## Na9PTe3 (space group Pm-3m)
PET-OMat-S (machine-learned potential) results
Hill shear modulus: 11.77 GPa
aggregate Young's modulus Y (VRH): 29.76 GPa
elastic stiffness c11: 31.29 GPa
elastic stiffness c12: 15.96 GPa
elastic stiffness c44: 15.68 GPa
Poisson's ratio νH in the Hill approximation: 0.265